GaAlAs2 (Cm) | DFT (PBEsol) (remark: doubtful) | mean high-frequency relative permittivity 11.19 | n<sub>∞</sub> (orientational average) 3.345
ScRbTe<sub>2</sub> (R3m, no. 160) | DFT (PBEsol) (remark: doubtful) | mean high-frequency relative permittivity 8.366 | n<sub>∞</sub> (orientational average) 2.892
Cs<sub>2</sub>O<sub>8</sub>IBr (I-4m2, no. 119), biaxially strained by +1% in the (001) plane | HLE16 | mean high-frequency relative permittivity 2.151 | n<sub>∞</sub> (orientational average) 1.467 | refractive index difference n<sub>e</sub> − n<sub>o</sub> -0.007
BiCsSe<sub>2</sub> (R3m, no. 160) | r2SCAN+D4 | mean high-frequency relative permittivity 8.029 | n<sub>∞</sub> (orientational average) 2.834